Computed values

scalar-relativistic Hartree-Fock predicts that the phosphorus–iron neutral-atom pair in isolation (pair energy minus the sum of the isolated-atom energies, lowest state found) (remark: not checked against measurements) has an interatomic potential energy U(r) at r = 0.5 Å of 790.9 eV, an interatomic potential energy U(r) at r = 0.6 Å of 460.5 eV, an interatomic potential energy U(r) at r = 0.7 Å of 277.7 eV, an interatomic potential energy U(r) at r = 0.8 Å of 164.2 eV, an interatomic potential energy U(r) at r = 0.9 Å of 99.80 eV and an interatomic potential energy U(r) at r = 1 Å of 63.13 eV.